Within r²SCAN, an ordered alloy with Cu on 1 of 8 Ti sites in N1 Ti1 (Fm$\bar{3}$m, No. 225) (cell formula Ti$_7$CuN$_8$, SG R3m, charge 0, tensile axis [100], other σ$_{ij}$ = 0) (remark: not checked against measurements; the cell distorts with no load, and only one orientation of that was followed; earlier instabilities weren't tested; the pure host has one before its peak) is found to have an ideal tensile strength (first maximum of the true stress) of 18.8 GPa, a critical engineering strain ε$_c$ at peak tensile stress of 8.8 % and a Δσ$_{ideal}$/σ$_{ideal}$(pure host) of -44.6 %.

Th substituting for Ir at the Σ5 (310)[001] symmetric tilt grain boundary in fcc Ir (one Th atom per 0.23 nm² of boundary, pulled along its normal at 0 K with the lateral lattice held, 44-site bicrystal 3.9 Å across at its narrowest with boundaries 14 Å apart) was studied in PBEsol (remark: not checked against measurements; usually a few % past an instability), where its ideal tensile strength (ITS, max. normal stress) equals 26.4 GPa.